Simulation summary

With r2SCAN+rVV10, we obtain for a vacuum-separated ZrO2 (-111) slab containing 6 cation layers and constructed from the monoclinic structure (space group P21/c) (bare slab, 1 La substituting Zr plus 1 F substituting O per 44 Å², dopants in the outermost cation plane) (remark: not checked against measurements) a closest La···F contact distance of 3.62 Å and an average change in bond vectors far from the dopants of 0.01 Å.
Calculations on a vacuum-separated HfO2 (001) slab containing 6 cation layers and constructed from the monoclinic structure (space group P21/c) (2×1 in-plane supercell, bare slab, 1 La replacing Hf plus 1 F replacing O in a 53 Å² cell, dopants in the film's middle layers) with r2SCAN+rVV10 (remark: not checked against measurements) yield a closest La···F contact distance of 2.31 Å and an average change in bond vectors far from the dopants of 0.05 Å.